At the PBE level, a neutral Ru-on-Ni antisite in RuPd2NiGe2 (P-4m2) (24-atom cell, from the pure elements) (remark: doubtful: it includes the strain energy of another functional's geometry) shows a formation energy of 1.54 eV.